Simulation summary

Calculations on the Te–H complex (Te(As)–H(i)) in GaAs (charge 0, atom: Te with 4 Ga at 2.64 to 3.20 Å, part of the defect) with r2SCAN ΔSCF (remark: such values missed their lab check, which had only other elements; one k-point can split like atoms by about 0.3 eV) yield a core-level Te 3d binding-energy shift (relative to Te on As's site at charge +1) of -0.65 eV, an initial-state part of the Te 3d shift (relative to Te on As's site at charge +1) of -0.67 eV and a final-state (screening) part of the Te 3d shift (relative to Te on As's site at charge +1) of 0.02 eV.